Relaxed structures from a DFT study of C on O's site in a stack of amorphous ZrO2 between TiN(001) electrodes with 5.2 more O per nm²

They can include metastable forms and reference structures, such as a clean host or a free molecule. Learned potentials proposed many of the starting structures, and made any amorphous part.

A periodic cell (CN65O115Ti65Zr52), relaxed in r2SCAN:
298
Lattice="10.79 0 0 0 10.79 0 -0.3467 -0.4592 28.3002" pbc="T T T"
Ti 5.822 1.702 0.004
Ti 3.317 3.375 0.005
Ti 5.026 5.86 0.044
Ti 6.671 8.282 0.033
N 10.383 0.423 0.093
N 7.916 2.079 0.115
N 1.272 2.949 0.138
N 2.917 5.463 0.126
N 7.089 6.233 0.144
N 0.438 7.155 0.098
Ti 2.484 7.523 0.054
N 8.749 8.728 0.137
N 6.24 10.383 0.109
N 3.748 1.268 0.215
N 5.438 3.753 0.151
N 9.595 4.557 0.152
N 4.568 7.896 0.245
Ti 4.17 9.94 0.166
N 2.114 9.535 0.26
N 8.331 0.019 2.154
Ti 10.404 0.418 2.17
N 1.673 0.852 2.198
Ti 3.724 1.289 2.239
N 5.835 1.679 2.164
Ti 7.931 2.098 2.192
N 9.989 2.501 2.158
Ti 1.248 2.907 2.195
N 3.334 3.35 2.169
Ti 5.44 3.761 2.218
N 7.501 4.163 2.183
Ti 9.582 4.58 2.196
N 0.849 5.011 2.168
Ti 2.9 5.407 2.24
N 5.002 5.825 2.198
Ti 7.102 6.234 2.237
N 9.162 6.66 2.162
Ti 0.416 7.105 2.199
N 2.498 7.491 2.198
N 6.672 8.317 2.182
Ti 8.784 8.752 2.183
N 0.019 9.159 2.228
N 4.169 9.977 2.232
Ti 6.283 10.397 2.232
Ti 4.577 7.88 2.265
Ti 2.038 9.584 2.255
Ti 8.319 0.016 4.313
N 10.394 0.433 4.295
N 3.75 1.259 4.341
Ti 5.838 1.685 4.298
N 7.907 2.094 4.298
Ti 9.983 2.504 4.325
N 1.259 2.929 4.332
Ti 3.325 3.345 4.332
N 5.418 3.757 4.325
Ti 7.503 4.169 4.33
N 9.562 4.587 4.308
Ti 5.005 5.83 4.332
N 7.08 6.243 4.333
Ti 9.143 6.665 4.296
N 0.427 7.079 4.332
Ti 6.663 8.318 4.289
N 8.73 8.733 4.302
Ti 4.172 9.978 4.303
N 6.245 10.396 4.319
Ti 1.667 0.85 4.387
Ti 0.837 5.006 4.35
N 2.919 5.415 4.369
Ti 2.5 7.489 4.37
N 4.585 7.903 4.363
Ti 0.016 9.151 4.376
N 2.093 9.567 4.361
N 8.305 0.021 6.437
Ti 10.375 0.432 6.396
Ti 3.79 1.191 6.4
Ti 7.889 2.09 6.385
N 3.335 3.344 6.443
Ti 5.421 3.748 6.436
Ti 9.549 4.604 6.408
Ti 2.921 5.448 6.438
Ti 7.082 6.254 6.422
N 9.126 6.666 6.446
Ti 0.371 7.06 6.449
Ti 8.684 8.712 6.404
Ti 6.217 10.382 6.422
N 1.68 0.841 6.485
N 5.834 1.676 6.451
N 9.966 2.507 6.464
Ti 1.249 2.929 6.473
N 7.485 4.167 6.46
N 0.842 5.003 6.51
N 4.996 5.826 6.514
N 2.508 7.48 6.542
Ti 4.623 7.94 6.471
N 6.654 8.316 6.463
N 0.011 9.145 6.475
Ti 2.139 9.544 6.465
N 4.17 9.967 6.458
N 10.352 0.448 8.435
N 8.702 8.781 8.431
N 7.903 2.082 8.513
Ti 3.377 3.152 8.455
N 5.444 3.738 8.476
N 9.533 4.584 8.451
N 7.081 6.223 8.538
N 0.327 7.075 8.548
N 4.595 7.918 8.483
N 6.238 10.423 8.456
Ti 8.298 0.05 8.626
Ti 1.638 0.808 8.595
N 3.803 1.237 8.575
Ti 9.972 2.46 8.634
N 1.23 2.904 8.609
Ti -0.092 9.132 8.577
Ti 7.521 4.103 8.664
Ti 0.619 5.079 8.663
Ti 5.117 5.834 8.726
Ti 2.577 7.583 8.719
N 2.125 9.584 8.678
Ti 5.851 1.719 8.784
N 2.934 5.43 8.9
Ti 8.971 6.753 9.022
Ti 6.669 8.375 9.051
Ti 4.384 9.965 9.176
C 3.15 4.521 9.905
O -0.117 9.303 10.445
O 8.116 0.061 10.469
O 1.449 0.903 10.492
O 0.675 4.867 10.534
O 7.798 7.771 10.48
O 5.608 9.089 10.483
O 5.932 1.882 10.629
O 9.941 2.488 10.649
O 7.565 3.947 10.551
O 5.265 6.154 10.627
O 2.666 7.75 10.636
O 9.151 5.924 10.691
Zr 1.84 9.691 11.035
O 3.768 10.461 11.005
Zr 1.157 2.918 11.127
O 3.186 4.705 11.184
Zr 8.071 1.974 11.506
Zr 7.183 5.731 11.552
Zr 8.998 9.383 11.828
Zr 3.811 6.663 12.092
Zr 10.456 5.747 12.207
Zr 4.754 2.555 12.335
O 10.127 7.737 12.418
Zr 5.354 9.884 12.401
O 9.233 0.49 12.53
O 2.646 2.153 12.512
O 5.939 4.166 12.529
O 7.181 8.99 12.585
O 6.108 0.989 12.932
O 0.7 4.006 12.908
O 1.698 6.687 12.925
O 1.123 9.946 12.875
O 8.573 5.288 13.088
O 3.912 8.432 13.067
O 6.042 6.648 13.224
O 8.387 2.622 13.466
O 3.721 5.331 13.682
O 3.96 0.069 13.936
Zr 2.018 0.741 14.073
Zr 0.431 8.245 14.104
O 9.189 9.238 14.146
O 4.75 2.777 14.291
Zr 1.818 5.033 14.309
Zr 9.116 0.899 14.509
O 0.263 1.554 14.513
Zr 5.587 4.957 14.514
O -0.047 6.064 14.496
Zr 7.354 8.106 14.534
O 5.833 9.419 14.577
Zr 8.58 4.243 14.981
Zr 3.787 8.963 15.11
Zr 5.464 1.014 15.159
O 1.877 9.569 15.18
O 7.304 6.151 15.4
O 7.393 0.764 15.739
O 6.795 3.712 15.708
O 2.237 6.625 15.805
O 2.397 1.5 15.928
O 9.311 2.584 15.973
O 1.056 4.156 16.034
O -0.108 8.108 16.022
O 4.551 5.011 16.309
O 9.871 0.122 16.4
O 4.653 7.755 16.474
O 4.456 10.372 16.519
Zr 0.533 2.235 16.632
O 9.315 5.251 16.643
O 7.394 8.373 16.616
Zr 0.309 6.183 16.712
O 4.832 2.043 16.784
Zr 3.47 6.337 17.494
Zr 8.43 1.007 17.632
Zr 8.042 6.562 17.616
Zr 0.098 9.458 17.567
Zr 5.533 3.68 17.691
O 1.141 0.461 17.841
Zr 5.734 9.026 17.841
Zr 3.302 1.012 17.915
O 10.003 7.411 18.19
O 6.918 -0.132 18.45
O 9.985 2.21 18.424
O 7.282 2.649 18.418
O 1.511 5.968 18.37
O 1.835 8.773 18.447
O 1.929 2.668 18.514
O 6.638 5.395 18.544
O 4.05 4.799 18.715
O 9.603 10.303 18.947
O 4.456 7.608 18.988
O 4.459 10.292 19.027
O 7.149 7.93 19.09
O 4.501 2.251 19.179
O 9.249 5.297 19.24
Zr 0.452 1.262 19.76
O 2.39 0.427 19.97
Zr 2.969 3.686 20.043
Zr 8.233 3.725 19.962
Zr 0.063 6.504 19.96
Zr 3.05 9.049 20.018
Zr 5.963 0.891 20.179
Zr 5.94 6.642 20.419
Zr 8.223 9.332 20.497
O 8.025 0.664 20.734
O 10.007 8.182 20.742
O 6.494 2.741 20.941
O 1.66 7.671 20.993
O 6.224 9.717 20.968
O 1.358 2.577 21.139
O 1.767 5.112 21.064
O 9.588 2.817 21.166
O 7.266 5.08 21.246
O 4.586 5.281 21.346
O 0.199 0.209 21.563
O 7.311 7.556 21.596
O 4.392 7.8 21.56
O 3.754 2.922 21.693
O 10.064 5.566 21.666
O 4.748 0.661 21.855
Zr 2.718 1.098 22.026
O 2.817 9.781 21.983
Zr 2.913 6.353 22.331
Zr 0.485 8.915 22.341
Zr 5.641 3.747 22.449
Zr 0.338 4.034 22.436
O 8.912 9.72 22.447
Zr 9.056 1.121 22.483
Zr 5.026 9.541 22.66
Zr 8.292 6.2 22.774
O 7.725 2.414 23.436
O 10.004 7.634 23.569
O 1.943 7.756 23.55
O 10.395 2.491 23.66
O 2.126 1.819 23.838
O 1.517 5.106 23.77
O 6.726 5.096 23.751
O 3.995 5.702 23.983
O 6.62 9.936 23.972
O 1.052 10.093 23.999
O 4.892 2.86 24.071
O 9.548 4.939 24.07
O 7.527 7.402 24.288
O 3.948 -0.208 24.363
O 9.419 0.293 24.407
O 4.658 8.224 24.384
Zr 8.595 9.186 24.502
Zr 8.61 3.317 24.931
Zr 5.71 6.523 24.936
Zr 0.461 1.056 24.966
Zr 2.448 9.024 25.063
Zr 3.794 1.76 25.19
Zr -0.271 6.433 25.338
Zr 2.726 5.164 25.581
Zr 5.638 9.812 25.786
O 9.934 8.289 26.032
O 1.967 7.102 26.198
O 1.998 1.14 26.316
O 9.807 2.178 26.283
O 7.225 3.632 26.344
O 0.689 4.781 26.325
O 7.743 10.088 26.329
O 5.316 1.007 26.416
O 3.15 3.357 26.363
O 4.609 5.618 26.446
O 8.933 5.913 26.421
O 6.169 7.886 26.488
O 0.832 9.94 26.514
O 3.748 9.403 26.611
Ti -0.255 8.82 27.78
Ti 1.428 0.337 27.963
Ti 7.144 3.692 28.118
Ti 7.958 10.319 28.135
Ti 9.667 2.072 28.162
Ti 0.51 4.542 28.175
Ti 8.804 6.209 28.205

A periodic cell (CN65O115Ti65Zr52), relaxed in r2SCAN:
298
Lattice="10.79 0 0 0 10.79 0 -0.3467 -0.4592 28.3002" pbc="T T T"
Ti 5.796 1.726 0.002
Ti 3.284 3.408 -0.001
Ti 5.008 5.889 0.04
Ti 6.642 8.313 0.029
N 10.35 0.453 0.102
N 7.887 2.105 0.117
N 1.248 2.971 0.132
N 2.889 5.487 0.102
N 7.061 6.259 0.145
N 0.408 7.184 0.083
Ti 2.455 7.544 0.066
N 8.72 8.757 0.142
N 6.213 10.407 0.107
N 3.726 1.29 0.213
N 5.417 3.777 0.154
N 9.567 4.581 0.152
N 4.544 7.923 0.236
N 2.084 9.571 0.247
Ti 4.143 9.964 0.159
N 8.299 0.046 2.161
Ti 10.376 0.438 2.166
N 1.642 0.881 2.191
Ti 3.69 1.319 2.228
N 5.805 1.705 2.168
Ti 7.907 2.128 2.197
N 9.958 2.526 2.155
Ti 1.214 2.925 2.204
N 3.307 3.377 2.156
Ti 5.417 3.785 2.223
N 7.474 4.188 2.184
Ti 9.542 4.608 2.188
N 0.818 5.038 2.158
Ti 2.876 5.436 2.215
N 4.973 5.852 2.183
Ti 7.072 6.253 2.234
N 9.131 6.687 2.16
Ti 0.384 7.138 2.192
N 2.467 7.521 2.179
N 6.642 8.345 2.181
Ti 8.749 8.776 2.186
N -0.011 9.189 2.221
Ti 2.011 9.617 2.249
N 4.14 10.009 2.228
Ti 6.247 10.429 2.236
Ti 4.556 7.912 2.257
Ti 8.279 0.047 4.318
N 10.362 0.463 4.298
N 3.719 1.295 4.348
Ti 5.798 1.7 4.307
N 7.871 2.119 4.305
Ti 9.947 2.53 4.316
N 1.23 2.956 4.311
Ti 3.294 3.39 4.309
N 5.384 3.784 4.324
Ti 7.467 4.185 4.343
N 9.533 4.611 4.3
Ti 0.818 5.037 4.34
N 2.889 5.449 4.326
Ti 4.969 5.866 4.307
N 7.049 6.27 4.33
Ti 9.12 6.687 4.29
N 0.396 7.108 4.314
Ti 2.467 7.519 4.322
Ti 6.638 8.355 4.289
N 8.7 8.76 4.307
Ti 4.15 10.002 4.302
N 6.213 10.422 4.327
Ti 1.648 0.876 4.381
N 4.558 7.934 4.351
Ti -0.022 9.178 4.374
N 2.062 9.595 4.359
N 8.267 0.045 6.446
Ti 10.341 0.452 6.417
Ti 7.851 2.117 6.401
Ti 1.219 2.926 6.414
Ti 5.374 3.782 6.42
Ti 9.504 4.627 6.408
Ti 2.92 5.466 6.444
Ti 7.055 6.271 6.429
Ti 0.341 7.104 6.423
Ti 8.648 8.73 6.414
Ti 6.17 10.416 6.437
N 1.651 0.871 6.485
Ti 3.749 1.267 6.458
N 5.79 1.715 6.474
N 9.932 2.53 6.457
N 3.296 3.379 6.466
N 7.444 4.188 6.472
N 0.811 5.028 6.477
N 4.973 5.86 6.479
N 9.101 6.687 6.452
N 2.471 7.53 6.479
Ti 4.595 7.963 6.454
N 6.624 8.343 6.464
N -0.024 9.175 6.471
Ti 2.114 9.606 6.465
N 4.139 10.006 6.456
N 10.311 0.466 8.439
N 9.53 4.584 8.441
N 7.858 2.11 8.51
N 1.18 2.924 8.528
N 5.338 3.8 8.532
Ti 0.746 5.037 8.536
N 2.906 5.538 8.459
N 7.057 6.218 8.503
N 0.348 7.085 8.522
N 4.573 7.929 8.469
N 8.675 8.776 8.458
N 6.196 10.453 8.466
Ti 1.665 0.884 8.573
N 3.741 1.307 8.556
Ti 3.272 3.412 8.618
Ti 7.488 4.145 8.647
Ti 2.487 7.483 8.635
Ti 10.671 9.16 8.558
N 2.084 9.597 8.634
Ti 8.245 0.084 8.652
Ti 9.934 2.511 8.669
Ti 4.994 5.861 8.749
Ti 5.72 1.779 8.787
Ti 9.046 6.693 9.014
Ti 6.716 8.292 9.042
Ti 4.419 9.884 9.159
O -0.116 9.244 10.45
O 8.085 0.081 10.501
O 1.419 0.822 10.486
C 2.619 4.067 10.525
O 1.342 4.74 10.537
O 7.838 7.573 10.489
O 5.678 9.023 10.468
O 5.862 1.935 10.639
O 9.872 2.532 10.619
O 7.562 3.98 10.553
O 5.223 6.101 10.618
O 2.609 7.68 10.579
O 9.458 5.843 10.651
Zr 1.859 9.639 10.992
O 3.796 10.373 10.959
Zr 1.072 2.651 11.351
Zr 7.99 1.988 11.535
O 3.372 4.402 11.599
Zr 7.284 5.734 11.591
Zr 9.098 9.448 11.861
Zr 3.736 6.62 12.008
Zr 4.688 2.654 12.323
Zr 10.557 5.732 12.275
Zr 5.423 9.866 12.37
O 9.341 0.563 12.49
O 10.063 7.697 12.53
O 2.604 1.943 12.621
O 6.004 4.185 12.609
O 7.279 9.03 12.551
O 6.133 0.993 12.909
O 1.713 6.63 12.879
O 1.141 9.861 12.855
O 0.72 3.975 12.985
O 4.014 8.35 13.003
O 8.694 5.228 13.082
O 6.303 6.662 13.25
O 8.383 2.593 13.486
O 3.824 5.568 13.824
O 4.021 -0.023 13.94
Zr 2.058 0.609 14.14
Zr 0.456 8.226 14.136
O 9.261 9.354 14.157
O 4.694 2.774 14.277
Zr 1.923 5.013 14.353
Zr 9.16 0.863 14.506
O 0.314 1.493 14.523
Zr 5.66 5.016 14.54
O 0.058 6.048 14.529
Zr 7.452 8.097 14.513
O 5.909 9.35 14.536
Zr 8.611 4.184 14.988
Zr 5.49 1.009 15.123
Zr 3.889 8.866 15.069
O 1.964 9.455 15.166
O 7.383 6.126 15.442
O 7.419 0.739 15.727
O 6.814 3.68 15.698
O 2.272 6.592 15.839
O 2.435 1.42 15.97
O 9.357 2.545 15.97
O 1.136 4.109 16.04
O -0.111 8.085 16.034
O 4.588 4.96 16.344
O 9.908 0.092 16.418
O 4.73 7.68 16.459
O 4.528 10.301 16.492
Zr 0.573 2.192 16.647
O 9.375 5.2 16.646
O 7.448 8.351 16.607
Zr 0.353 6.147 16.731
O 4.869 1.993 16.776
Zr 3.518 6.299 17.514
Zr 8.453 0.97 17.624
Zr 8.083 6.525 17.611
Zr 0.11 9.418 17.6
Zr 5.56 3.634 17.697
Zr 5.774 8.995 17.822
O 1.164 0.415 17.868
Zr 3.335 0.963 17.916
O 10.047 7.369 18.203
O 6.947 -0.17 18.448
O 10.014 2.17 18.422
O 7.318 2.61 18.402
O 1.554 5.919 18.387
O 1.956 2.629 18.512
O 6.69 5.346 18.547
O 1.859 8.735 18.458
O 4.104 4.777 18.756
O 4.489 7.581 18.979
O 4.482 10.258 19.016
O 9.616 10.262 18.962
O 7.186 7.888 19.081
O 4.525 2.216 19.164
O 9.298 5.254 19.245
Zr 0.472 1.231 19.776
Zr 8.262 3.691 19.95
O 2.418 0.398 19.991
Zr 2.985 3.651 20.034
Zr 0.098 6.46 19.976
Zr 3.079 9.018 20.025
Zr 5.985 0.86 20.168
Zr 5.965 6.599 20.413
Zr 8.232 9.293 20.497
O 8.033 0.631 20.735
O 10.011 8.133 20.756
O 6.514 2.722 20.907
O 1.675 7.655 20.997
O 6.234 9.681 20.955
O 1.383 2.547 21.147
O 9.616 2.77 21.149
O 1.796 5.087 21.055
O 7.31 5.045 21.252
O 4.635 5.262 21.387
O 4.405 7.775 21.546
O 0.199 0.171 21.563
O 7.318 7.523 21.593
O 3.786 2.896 21.677
O 10.095 5.53 21.686
O 4.795 0.65 21.857
Zr 2.762 1.077 22.034
O 2.869 9.761 21.996
Zr 2.938 6.329 22.326
Zr 0.477 8.881 22.347
Zr 5.689 3.707 22.449
Zr 0.372 3.996 22.448
O 8.916 9.693 22.45
Zr 9.062 1.098 22.472
Zr 5.04 9.523 22.651
Zr 8.31 6.178 22.78
O 7.711 2.416 23.401
O 1.947 7.728 23.536
O 10.004 7.618 23.587
O 10.381 2.478 23.66
O 2.115 1.805 23.828
O 1.558 5.054 23.758
O 6.744 5.076 23.762
O 4.001 5.721 23.999
O 6.62 9.936 23.975
O 1.055 10.069 23.999
O 4.887 2.855 24.066
O 9.55 4.935 24.099
O 7.52 7.4 24.273
O 3.954 -0.191 24.353
O 9.409 0.288 24.401
O 4.644 8.234 24.384
Zr 8.58 9.186 24.508
Zr 8.592 3.312 24.912
Zr 5.715 6.523 24.935
Zr 0.457 1.037 24.966
Zr 2.467 9.005 25.034
Zr 3.778 1.772 25.19
Zr -0.303 6.45 25.375
Zr 2.715 5.184 25.583
Zr 5.623 9.833 25.783
O 9.906 8.317 26.04
O 1.944 7.123 26.183
O 1.985 1.172 26.317
O 9.786 2.182 26.279
O 7.214 3.64 26.336
O 0.667 4.796 26.321
O 7.724 10.115 26.331
O 5.3 1.028 26.418
O 3.142 3.378 26.356
O 4.604 5.636 26.447
O 8.887 5.949 26.431
O 6.159 7.906 26.48
O 0.781 9.996 26.512
O 3.728 9.425 26.602
Ti -0.279 8.86 27.78
Ti 1.401 0.371 27.962
Ti 7.927 -0.445 28.136
Ti 7.12 3.71 28.106
Ti 9.64 2.092 28.151
Ti 0.482 4.564 28.169
Ti 8.774 6.241 28.217

A periodic cell (N65O116Ti65Zr52), relaxed in r2SCAN:
298
Lattice="10.79 0 0 0 10.79 0 -0.3467 -0.4592 28.3002" pbc="T T T"
Ti 5.809 1.731 -0.002
Ti 5.01 5.886 0.038
Ti 6.656 8.309 0.035
N 10.364 0.452 0.1
N 7.899 2.106 0.118
N 1.26 2.977 0.143
N 2.9 5.486 0.123
N 0.421 7.18 0.096
Ti 2.468 7.549 0.055
N 8.732 8.756 0.144
N 6.225 10.409 0.109
N 3.739 1.296 0.22
N 5.422 3.777 0.16
N 9.578 4.586 0.158
N 7.071 6.26 0.152
N 4.554 7.92 0.242
Ti 4.157 9.965 0.166
N 2.097 9.563 0.254
N 8.314 0.047 2.156
Ti 10.387 0.445 2.169
N 1.657 0.881 2.19
Ti 3.707 1.318 2.235
N 5.819 1.707 2.17
Ti 7.917 2.126 2.199
N 9.972 2.529 2.152
Ti 1.233 2.932 2.207
N 3.319 3.378 2.162
Ti 5.423 3.787 2.229
N 7.484 4.191 2.188
Ti 9.561 4.605 2.197
N 0.831 5.038 2.165
Ti 2.889 5.435 2.242
N 4.986 5.852 2.193
Ti 7.083 6.258 2.243
N 9.144 6.687 2.169
Ti 0.4 7.133 2.199
N 2.482 7.518 2.188
N 6.655 8.343 2.185
Ti 8.765 8.781 2.187
N 0.003 9.186 2.226
N 4.154 10.008 2.23
Ti 6.263 10.426 2.237
Ti 4.563 7.908 2.262
Ti 2.023 9.614 2.254
Ti 8.301 0.046 4.313
N 10.377 0.463 4.294
N 3.736 1.293 4.339
Ti 5.816 1.711 4.316
N 7.89 2.121 4.302
Ti 9.965 2.538 4.309
N 1.246 2.957 4.326
Ti 3.315 3.372 4.342
N 5.398 3.784 4.333
Ti 7.48 4.193 4.339
N 9.546 4.612 4.313
Ti 0.825 5.038 4.34
N 2.901 5.445 4.347
Ti 4.986 5.862 4.325
N 7.061 6.27 4.341
Ti 9.134 6.685 4.304
N 0.41 7.106 4.332
Ti 2.476 7.527 4.345
Ti 6.65 8.347 4.292
N 8.714 8.759 4.305
Ti 4.159 10.006 4.301
N 6.229 10.422 4.32
Ti 1.658 0.875 4.387
N 4.569 7.931 4.363
Ti -0.006 9.172 4.373
N 2.074 9.595 4.355
N 8.287 0.046 6.433
Ti 10.354 0.474 6.4
Ti 3.762 1.258 6.436
Ti 7.887 2.119 6.389
N 9.954 2.535 6.45
Ti 1.232 2.97 6.439
Ti 5.385 3.795 6.435
Ti 9.526 4.61 6.42
Ti 2.922 5.486 6.415
Ti 7.063 6.281 6.432
Ti 8.674 8.74 6.408
Ti 2.122 9.591 6.447
N 4.151 10.001 6.436
Ti 6.193 10.399 6.417
N 1.662 0.876 6.471
N 5.816 1.711 6.467
N 3.319 3.36 6.502
N 7.459 4.193 6.476
N 0.816 5.03 6.496
N 4.983 5.862 6.513
N 9.111 6.686 6.461
Ti 0.361 7.077 6.457
N 2.479 7.526 6.522
Ti 4.601 7.962 6.485
N 6.639 8.341 6.467
N -0.007 9.173 6.475
N 10.331 0.473 8.431
N 8.697 8.801 8.421
N 6.216 10.432 8.449
Ti 1.637 0.862 8.532
N 3.781 1.25 8.533
N 7.902 2.1 8.492
N 5.371 3.807 8.529
N 9.521 4.581 8.463
N 2.782 5.292 8.51
N 4.571 7.951 8.479
Ti 8.283 0.066 8.647
N 1.205 2.927 8.589
N 7.048 6.239 8.551
N 0.358 7.092 8.564
Ti -0.102 9.167 8.588
N 2.091 9.61 8.63
Ti 5.818 1.72 8.707
Ti 3.384 3.239 8.688
Ti 7.496 4.132 8.69
Ti 0.644 5.028 8.688
Ti 2.496 7.622 8.719
Ti 9.927 2.479 8.778
Ti 5.072 5.868 8.81
Ti 8.984 6.752 9.037
Ti 6.701 8.372 9.038
Ti 4.398 9.977 9.21
O 3.234 5.956 9.669
O 1.432 0.954 10.443
O 8.093 0.026 10.469
O 7.59 3.921 10.541
O 7.85 7.777 10.453
O 5.626 9.073 10.471
O 10.648 9.322 10.467
O 5.954 1.807 10.553
O 9.938 2.501 10.646
O 3.295 3.258 10.607
O 0.871 4.883 10.567
O 9.176 5.9 10.694
O 2.558 8.011 10.673
O 5.343 6.16 10.794
O 3.81 10.53 11.04
Zr 1.775 9.862 11.078
Zr 1.302 2.885 11.215
Zr 7.969 1.948 11.587
Zr 7.204 5.643 11.659
Zr 8.971 9.341 11.843
Zr 3.556 6.64 11.875
Zr 4.621 2.34 12.106
Zr 10.495 5.707 12.195
O 5.909 3.911 12.381
Zr 5.39 9.748 12.412
O 9.191 0.471 12.531
O 10.062 7.685 12.476
O 7.191 8.779 12.619
O 2.527 1.944 12.681
O 6.134 0.841 12.841
O 0.763 3.982 12.936
O 1.648 6.673 12.899
O 1.076 9.899 12.928
O 8.717 5.114 13.065
O 4.069 8.14 13.055
O 3.625 5.092 13.286
O 8.311 2.577 13.51
O 6.343 6.276 13.527
O 3.939 -0.127 13.887
Zr 0.411 8.214 14.123
Zr 2.022 0.639 14.208
O 4.719 2.582 14.173
O 9.205 9.268 14.175
Zr 5.416 4.59 14.322
Zr 1.865 4.996 14.329
Zr 9.113 0.9 14.52
O -0.027 5.98 14.541
O 0.272 1.501 14.584
Zr 7.478 8.082 14.644
O 5.848 9.36 14.591
Zr 8.674 4.333 15.041
Zr 5.452 0.857 15.111
Zr 3.819 8.806 15.091
O 1.915 9.463 15.209
O 7.963 6.34 15.579
O 7.379 0.753 15.732
O 6.809 3.925 15.7
O 2.302 6.649 15.725
O 2.433 1.48 15.995
O 9.316 2.578 15.969
O 1.166 4.119 16.044
O -0.116 8.078 16.035
O 4.409 4.888 16.157
O 9.838 0.083 16.426
O 4.734 7.662 16.475
O 4.426 10.278 16.512
O 4.925 1.966 16.738
Zr 0.529 2.245 16.667
Zr 0.345 6.151 16.713
O 7.389 8.463 16.685
O 9.494 5.049 16.852
Zr 3.507 6.276 17.443
Zr 8.42 0.979 17.635
Zr 5.562 3.658 17.613
Zr 0.094 9.443 17.582
Zr 8.146 6.547 17.673
O 1.129 0.453 17.848
Zr 5.742 8.995 17.848
Zr 3.321 0.988 17.912
O 10.065 7.393 18.217
O 1.579 5.964 18.347
O 9.976 2.192 18.439
O 7.285 2.641 18.391
O 6.92 -0.145 18.477
O 1.923 2.659 18.526
O 6.664 5.366 18.503
O 1.829 8.785 18.474
O 4.1 4.755 18.657
O 4.455 7.578 18.985
O 4.467 10.281 19.036
O 9.609 10.28 18.974
O 4.511 2.234 19.14
O 7.168 7.905 19.118
O 9.223 5.348 19.337
Zr 0.457 1.249 19.764
Zr 8.218 3.717 19.946
O 2.397 0.421 19.974
Zr 2.99 3.684 20.018
Zr 0.098 6.496 19.99
Zr 3.063 9.035 20.015
Zr 5.962 0.884 20.172
Zr 5.949 6.637 20.416
Zr 8.224 9.325 20.507
O 8.025 0.664 20.743
O 10.013 8.165 20.766
O 6.496 2.744 20.921
O 1.769 5.109 21.03
O 1.671 7.667 21.008
O 6.226 9.71 20.972
O 1.365 2.574 21.138
O 9.581 2.83 21.169
O 7.256 5.074 21.254
O 4.573 5.264 21.318
O 0.207 0.209 21.576
O 7.305 7.552 21.617
O 4.405 7.786 21.567
O 3.765 2.91 21.666
O 10.098 5.577 21.71
O 4.758 0.66 21.857
Zr 2.726 1.092 22.018
O 2.833 9.775 21.989
Zr 2.917 6.341 22.317
Zr 5.646 3.75 22.433
Zr 0.351 4.014 22.431
Zr 0.486 8.912 22.352
Zr 9.056 1.126 22.481
O 8.914 9.724 22.454
Zr 5.029 9.54 22.657
Zr 8.297 6.199 22.776
O 7.715 2.418 23.429
O 1.948 7.743 23.55
O 10.005 7.647 23.591
O 10.387 2.497 23.668
O 1.555 5.073 23.748
O 2.119 1.815 23.833
O 6.725 5.097 23.752
O 4.008 5.722 23.977
O 6.618 9.939 23.978
O 1.059 10.088 24.01
O 4.881 2.872 24.058
O 9.539 4.951 24.103
O 7.533 7.403 24.297
O 3.952 -0.19 24.364
O 9.418 0.302 24.412
O 4.648 8.24 24.395
Zr 8.586 9.199 24.506
Zr 8.6 3.321 24.925
Zr 5.716 6.535 24.935
Zr 0.462 1.057 24.972
Zr 2.466 9.02 25.046
Zr 3.784 1.776 25.178
Zr -0.304 6.457 25.364
Zr 2.719 5.193 25.566
Zr 5.629 9.833 25.789
O 9.92 8.322 26.047
O 1.963 7.123 26.198
O 1.992 1.189 26.332
O 9.798 2.194 26.289
O 7.218 3.653 26.346
O 0.679 4.806 26.322
O 7.732 10.116 26.334
O 5.305 1.035 26.418
O 3.152 3.389 26.356
O 4.604 5.641 26.445
O 8.9 5.953 26.438
O 6.164 7.907 26.489
O 0.809 9.992 26.518
O 3.737 9.43 26.611
Ti -0.267 8.857 27.785
Ti 1.409 0.367 27.97
Ti 7.94 -0.443 28.139
Ti 7.13 3.719 28.116
Ti 9.65 2.097 28.162
Ti 0.496 4.571 28.172
Ti 8.787 6.239 28.221
Ti 2.947 2.933 28.272
